1. NiIr4Ga5 (P4/mmm): DFT-r2SCAN free-carrier plasma energy without interband screening 4.31 eV, minimum unscreened plasma energy over polarizations 3.93 eV, energy of the lowest plasmon mode 20.06 eV, plasmonic FOM (−Re ε/Im ε) at 633 nm 0.03, solar absorptivity of the opaque material 44 %, visible light transmittance of a 10 nm film 32 %